{"formula": "Ta2C", "case": "(10-10) film, about 8 Å thick", "xc": "PBE", "work function [eV]": 3.7}
{"formula": "ThCr2Si2-type Pd2LaAs2 (100) surface", "case": "12.7 Å thick film", "xc": "LDA", "work function [eV]": 4.1}
{"formula": "MnCrAs2", "case": "thin film exposing the (010) face, thickness ≈ 12 Å, indices referred to the ordered cell", "xc": "revPBE", "work function [eV]": 3.3}
{"formula": "C40 WSi2 (0001) surface", "case": "8.9 Å thick film", "xc": "HSE06", "work function [eV]": 4.3, "experiment": "WSi2 (I4/mmm): work function 4.7 eV (approximate mid-value of reported values)"}
{"formula": "MoWSi4 (100) surface", "sg": "C2/m", "case": "15.6 Å thick film", "xc": "PBE", "work function [eV]": 4.6}
{"formula": "AlB2-type YB2", "sg": "P6/mmm", "case": "(11-20) surface, 8.2 Å film", "xc": "PBE", "work function [eV]": 3.0}
{"formula": "WMo3", "sg": "R-3m", "case": "(0001) surface, 4.6 Å film", "xc": "LDA", "work function [eV]": 3.8}
{"formula": "IrSi2", "case": "thin film exposing the (111) face, ~10 Å thick, outermost Si replaced by Ge", "xc": "LDA", "work function [eV]": 4.8}